Calculated properties

underdense amorphous InGaZnO4 of density 5.24 g/cm³, O atom (bonded to 2 In and 1 Ga; 3.11 Å from the defect) at an O vacancy holding one H (charge +1; as H on metal; the missing O was bonded to 1 In, 1 Ga and 1 Zn; nearest metals Ga at 1.6 Å, Zn at 2.1 Å, In at 2.5 Å, Zn at 3.0 Å and In at 3.6 Å) by r²SCAN (remark: not checked against measurements; a learned potential made the glass; without the cell's charged background, about 0.2 eV higher per unit of positive charge; with the core hole its sign may differ) → initial-state O 1s binding-energy shift (relative to its element's mean in the defect-free film) 0.01 eV, initial-state O 1s binding-energy shift (relative to the same atom without the defect) 0.14 eV